Calculated properties

hexagonal Al-Cu compound AlCu (P-6m2) (uniaxial strain ε = +2% along [1-100]) was studied in r2SCAN, where its density of states within about 0.2 eV of the Fermi energy equals 0.227 states/eV per atom, its mean Fermi speed equals 8.538 10⁵ m/s, its strain energy equals 1.947 meV atom⁻¹ and its uniaxial stress σ (positive in tension) equals 2.390 GPa.